Simulation summary

Task: estimate the r2SCAN meta-GGA result for substitutional La_Si in the a-SiO2-based stack between TiN(001) electrodes, O excess 1.7 nm⁻² (site in the amorphous SiO2 film with 4 O bonds, 9.8 Å from the electrode's outermost plane at interface 2, 8.6×10¹³ cm⁻²) (remark: one site in one model; includes another atom's leaving its site; includes a wider rearrangement of the stack; not checked against measurements).
Answer: formation energy at the electrode's Fermi level (against double hcp La and Si) -1.06 eV

Q: What does GGA-PBEsol give for interstitial oxygen in a stack of amorphous SiO2 sandwiched between TaN(001) electrodes with 4.0 more O atoms per nm² (at a depth of 3.3 Å into the electrode from interface 1, 8.0×10¹³ cm⁻²) (remark: one site in one model; not checked against measurements)?
A: The E^f at E_F of the metal electrode, vs. O2 molecules is -0.57 eV.

Q: What does HSE06 hybrid DFT give for an O vacancy in a stack of monoclinic HfO2(010) between TiN(001) electrodes with 3.7 more O per nm² (7.0 Å from the electrode's outer plane at interface 1, in the monoclinic HfO2, at a site bonded to 4 Hf, 9.4×10¹³ per cm²) (remark: one site in one model; includes a wider rearrangement of the stack; a lone defect's would differ; not checked against measurements)?
A: The E^f at E_F of the metal electrode, vs. O2 molecules is 6.25 eV, the ΔE for O scavenging from this site into an inner N site of the electrode, displaced N towards or into the interface (negative if favourable) is 7.27 eV, the O scavenging energy, site to pre-existing electrode N vacancy (negative if favorable) is 2.44 eV and the ΔE for O transfer from this site to the nearest interface (negative = exothermic) is 4.09 eV.

Task: estimate the LAK result for Cl_O in the TiN(001)/m-ZrO2(010)/TiN(001) stack with 5.5 excess O per nm² (site coordinated to 1 Ti and 2 Zr, 2.1 Å from the electrode's surface plane at interface 1, 9.2×10¹³ cm⁻²) (remark: one site in one model; not checked against measurements).
Answer: defect formation energy, E_F set by the metal electrode, μ from the total energies of the Cl2 and O2 molecules 3.57 eV

Q: What does HSE06 hybrid DFT give for Ta on Hf's site in a stack of monoclinic HfO2(001) between TaC(001) electrodes (3.3 Å from the electrode's outer plane at interface 1, in the monoclinic HfO2, at a site bonded to 1 C + 5 O, 7.5×10¹³ per cm²) (remark: one site in one model; the defect moves or rebonds away from this site; includes another atom's leaving its site; includes a wider rearrangement of the stack; a hybrid's energy for a metal is a doubtful reference; not checked against measurements)?
A: The formation energy at the electrode's Fermi level (against bcc Ta and hcp Hf) is 1.52 eV.

Q: What does r2SCAN meta-GGA give for interstitial C in a stack of amorphous SiO2 between Ru(0001) electrodes with 1.1 more O per nm² (1.0 Å from the electrode's outer plane at interface 1, 10.5×10¹³ per cm²) (remark: one site in one model; not checked against measurements)?
A: The formation energy at the electrode's Fermi level (against graphite) is -0.06 eV.

Task: estimate the HSE06 hybrid DFT result for N in place of O in the a-Al2O3 stack between TiN(001) electrodes, with an added 5.2 O/nm² (site in the amorphous Al2O3 film with 3 Al bonds, 9.0 Å from the electrode's outermost plane at interface 1, 8.6×10¹³ cm⁻²) (remark: one site in one model; not checked against measurements).
Answer: defect formation energy, E_F set by the metal electrode, μ from the total energies of the N2 and O2 molecules 5.04 eV

Task: estimate the HSE06 hybrid DFT result for an N vacancy in a stack of amorphous HfO2 and amorphous SiO2 between TiN(001) electrodes with 1.7 more O per nm² (in the electrode's outer plane at interface 1 (with the amorphous HfO2), at a site bonded to 5 Ti, 8.6×10¹³ per cm²) (remark: one site in one model; not checked against measurements).
Answer: E^f at E_F of the metal electrode, vs. N2 molecules 2.57 eV

Task: estimate the HSE06 hybrid DFT result for interstitial oxygen in a stack of amorphous Ta2O5 sandwiched between TiN(001) electrodes with 5.2 more O atoms per nm² (at a depth of 2.3 Å into the electrode from interface 1, 8.6×10¹³ cm⁻²) (remark: one site in one model; the defect moves or rebonds away from this site; includes a wider rearrangement of the stack; not checked against measurements).
Answer: E^f at E_F of the metal electrode, vs. O2 molecules 0.23 eV

Task: estimate the LAK result for a C vacancy in a stack of amorphous HfO2 between Ti3AlC(001) electrodes (at a depth of 2.0 Å into the electrode from interface 1, bonded to 6 Ti, 7.2×10¹³ cm⁻²) (remark: one site in one model; far spins add noise; not checked against measurements).
Answer: formation energy at the electrode's Fermi level (against graphite) 2.15 eV

Task: estimate the LAK result for O_N in the TaN(001)/a-HfO2/TaN(001) stack (at a depth of 4.5 Å into the electrode from interface 1, bonded to 6 Ta, 8.0×10¹³ cm⁻²) (remark: one site in one model; not checked against measurements).
Answer: defect formation energy, E_F set by the metal electrode, μ from the total energies of the O2 and N2 molecules -0.91 eV

Task: estimate the LAK result for an O vacancy in a stack of monoclinic HfO2(010) sandwiched between Mo(110) electrodes (in monoclinic HfO2, 4.4 Å from the outermost electrode layer at interface 1, site with 3 Hf nearest neighbours, areal density 9.4×10¹³ cm⁻²) (remark: one site in one model; includes a wider rearrangement of the stack; not checked against measurements).
Answer: E^f at E_F of the metal electrode, vs. O2 molecules 6.46 eV, energy cost of moving oxygen from this site to an interstitial site deep in the electrode (negative when favourable) 5.84 eV and ΔE for O transfer from this site to the nearest interface (negative = exothermic) 1.82 eV

Task: estimate the HSE06 hybrid DFT result for Si on Mo's site in a stack of amorphous Al2O3 between Mo(110) electrodes (interface 1, electrode-side interfacial plane, coordination 3 Al + 10 Mo, 8.9×10^13 cm^-2) (remark: one site in one model; includes a wider rearrangement of the stack; a hybrid's energy for a metal is a doubtful reference; not checked against measurements).
Answer: formation energy at the electrode's Fermi level (against Si and bcc Mo) -0.78 eV

Q: What does HSE06 hybrid DFT give for an O vacancy in a stack of amorphous Al2O3 sandwiched between TaN(001) electrodes (site in the amorphous Al2O3 film with 3 Al bonds, 8.8 Å from the electrode's outermost plane at interface 2, 8.0×10¹³ cm⁻²) (remark: one site in one model; includes another atom's leaving its site; includes a wider rearrangement of the stack; not checked against measurements)?
A: The E^f at E_F of the metal electrode, vs. O2 molecules is 6.06 eV and the ΔE for O transfer from this site to the nearest interface (negative = exothermic) is 0.74 eV.

Q: What does r2SCAN meta-GGA give for the O vacancy in W(110)/a-SiO2/W(110) with Δn_O = +1.8 nm⁻² (site in the amorphous SiO2 film with 2 Si bonds, 6.0 Å from the electrode's outermost plane at interface 2, 8.8×10¹³ cm⁻²) (remark: one site in one model; not checked against measurements)?
A: The E^f at E_F of the metal electrode, vs. O2 molecules is 5.58 eV, the energy cost of moving oxygen from this site to an interstitial site deep in the electrode (negative when favourable) is 5.99 eV and the ΔE for O transfer from this site to the nearest interface (negative = exothermic) is 1.46 eV.

Task: estimate the GGA-PBEsol result for V_O in W(110)/a-HfO2/W(110) (site coordinated to 1 Hf and 3 W, 1.2 Å from the electrode's surface plane at interface 1, 8.8×10¹³ cm⁻²) (remark: one site in one model; not checked against measurements).
Answer: E^f at E_F of the metal electrode, vs. O2 molecules 4.16 eV, energy cost of moving oxygen from this site to an interstitial site deep in the electrode (negative when favourable) 4.07 eV and ΔE for O transfer from this site to the nearest interface (negative = exothermic) -0.35 eV

Task: estimate the LAK result for H_i in an W(110)/a-Al2O3/W(110) stack (interface 1, 8.7 Å from the electrode's outermost plane, within the amorphous Al2O3, 8.8×10¹³ per cm²) (remark: one site in one model; a lone defect's would differ; only one void was searched; not checked against measurements).
Answer: E^f at E_F of the metal electrode, vs. H2 molecules 1.43 eV

Q: What does LAK give for La_Hf in the Pt(111)–m-HfO2(010)–Pt(111) capacitor stack (2.3 Å from the outer electrode plane, interface 1, nearest neighbours 7 O, 9.4×10¹³ per cm²) (remark: one site in one model; includes another atom's leaving its site; run without spin; not checked against measurements)?
A: The E^f(E_F = E_F,electrode) with μ_La from dhcp La and μ_Hf from hcp Hf is 0.53 eV.

Task: estimate the r2SCAN meta-GGA result for an O vacancy in a stack of orthorhombic Hf0.5Zr0.5O2 between W(001) electrodes (4.1 Å from the surface atomic plane of the electrode at interface 1, on an orthorhombic Hf0.5Zr0.5O2 site coordinated to 1 Hf and 2 Zr, areal concentration 7.5×10¹³ cm⁻²) (remark: one site in one model; not checked against measurements).
Answer: E^f at E_F of the metal electrode, vs. O2 molecules 6.42 eV, energy cost of moving oxygen from this site to an interstitial site deep in the electrode (negative when favourable) 6.03 eV and ΔE for O transfer from this site to the nearest interface (negative = exothermic) 1.34 eV

Q: What does LAK give for an O vacancy in a stack of orthorhombic Hf0.5Zr0.5O2 between TiN(111) electrodes with 5.6 more O per nm² (6.2 Å from the electrode's outer plane at interface 2, in the orthorhombic Hf0.5Zr0.5O2, at a site bonded to 2 Hf + 1 Zr, 6.3×10¹³ per cm²) (remark: one site in one model; not checked against measurements)?
A: The E^f at E_F of the metal electrode, vs. O2 molecules is 6.53 eV, the energy cost of moving oxygen from this site to an interstitial site deep in the electrode (negative when favourable) is 8.00 eV, the O scavenging energy, site to pre-existing electrode N vacancy (negative if favorable) is 1.69 eV and the ΔE for O transfer from this site to the nearest interface (negative = exothermic) is 2.80 eV.

Q: What does HSE06 hybrid DFT give for H on the O site of an amorphous HfO2 film stacked between Ru(0001) electrodes (site coordinated to 3 Hf and 1 Ru, 1.0 Å from the electrode's surface plane at interface 1, 10.5×10¹³ cm⁻²) (remark: one site in one model; the defect moves or rebonds away from this site; run without spin; not checked against measurements)?
A: The defect formation energy, E_F set by the metal electrode, μ from the total energies of the H2 and O2 molecules is 3.20 eV.